[DFT (PBEsol)] Ca4AgPd3Zn2 (space group C2): V/N = 21.2 Å^3/atom
[optPBE-vdW] CuGeO3 (copper germanate), Cr substitutional on Cu in a sheet, sublattice concentration 1/6 (remark: doubtful): vacuum work function = 5.95 eV
[DFT (LDA)] Ca2Ni4CuGe3 (space group P-4m2), neutral vacant Ni site (site 1 of 3), 30-atom supercell: N(E) within ~0.4 eV of EF = 0.609 states/eV per atom
[DFT (r2SCAN)] Ba3Sn2 (space group P43212), (100) surface, 6.5 Å film: mean distance to the closest neighbouring atom = 3.232 Å, height difference between the highest and lowest nuclei in the film = 5.884 Å, shortest nearest-neighbor distance = 2.912 Å
[DFT (r2SCAN)] ordered InP0.875As0.125 (space group Pmmm), neutral As on the In site (site 3 of 4), 32-atom supercell: average outward displacement of the defect's nearest neighbors = -0.093 Å, largest displacement of a host atom = 0.177 Å
[r2SCAN+D3(BJ)+SOC] WTi2C2Si (space group P3m1), neutral Si-on-W antisite (3-fold site), 48-atom cell, from the pure elements (remark: doubtful: it includes the strain energy of another functional's geometry): formation enthalpy = 1.58 eV
[hybrid DFT (HSE06)] Ru3Al2B2(100) slab (space group Cmmm), 7.6 Å thick (remark: doubtful: it includes the strain energy of another functional's geometry): surface energy σ = 2.88 J/m²
[DFT (r2SCAN)] PbS2 (space group Pa-3), In substituting for Pb, 1 in 16: energy of substitution = 0.40 eV
[DFT (r2SCAN)] TaPd2 (space group Immm), Cr substitutional on Pd, sublattice concentration 1/18: near-EF spin polarization = -1.03 %
[optB88-vdW] CdPtRh2O6 (space group Cmmm), neutral Pt-on-Rh antisite, 30-atom cell: N(E) within ~0.4 eV of EF = 0.563 states/eV per atom
[vdW-DF2] CaGa2Sn (space group Pnma), Ge substitutional on Sn, sublattice concentration 1/8: N(E) within ~0.4 eV of EF = 0.282 states/eV per atom
[r2SCAN+rVV10] Ba2TiMoO6 (space group I4/mmm), N substituting for O, 1 in 18 (remark: doubtful: it includes the strain energy of another functional's geometry): energy of substitution = 2.97 eV
[DFT (PBEsol)] MgZr5ScSn (space group Amm2): speed of sound (longitudinal, polycrystalline) = 4.914 km s⁻¹, transverse elastic wave velocity in the polycrystal = 2.642 km s⁻¹, θD^el = 315.1 K
[DFT (r2SCAN)] Sr3LaPt8 (space group Cm), neutral La on the Sr site (next to 1 La, 12 Pt and 3 Sr), 36-atom supercell: N(E) within ~0.4 eV of EF = 0.569 states/eV per atom
[OFR2] L21 MnCu2Al: total magnetic moment per atom = 0.90 Bohr magnetons per atom [experiment: saturation moment per atom 1 μB (Heusler)]
[DFT (PBEsol)] Fe7Ni3 (space group C2/m): bulk modulus = 131 GPa
[DFT (PBEsol)] NbPd5 (space group C2/m), Pt substitutional on Pd (site 2 of 3), with 5% platinum: N(E) within ~0.4 eV of EF = 0.793 states/eV per atom
[DFT (r2SCAN)] Na2ThAs2 (space group P-3m1), neutral vacant As site, 45-atom supercell: average outward displacement of the defect's nearest neighbors = -0.025 Å, largest displacement of a host atom = 0.298 Å
[DFT (PBEsol)] Mg13Mn(100) slab (space group C2/m), 12.3 Å thick (remark: not the ground state): vacuum work function = 3.70 eV
[DFT (LDA)] MgZrRh(001) slab (space group Pnma), 12.2 Å thick: vacuum work function = 3.76 eV
[DFT (PBEsol)] L10 CoPt (space group P4/mmm), Ta substitutional on Co, sublattice concentration 1/16: unit-cell edge length a = 2.667 Å, c = 3.694 Å, mean distance between the dopant and its 12 nearest neighbours = 2.682 Å, lattice volume change on a per-atom basis = 1.439 %
[DFT (r2SCAN)] YMnAu4, thin (110)-oriented layer, thickness of about 8 Å, with substitution of the outermost Au by Cu: total magnetic moment per atom = 0.73 Bohr magnetons per atom
[DFT (r2SCAN)] InAl3P2Sb2 (space group P3m1): electron band mass = 0.23 m_0
[hybrid DFT (HSE06)] AuCl (gold(I) chloride) (space group I4_1/amd), I substitutional on Cl, with 6.25% iodine: unit-cell edge length a = 7.189 Å, c = 9.098 Å, mean distance between the dopant and its 2 nearest neighbours = 2.546 Å, lattice volume change on a per-atom basis = 2.749 %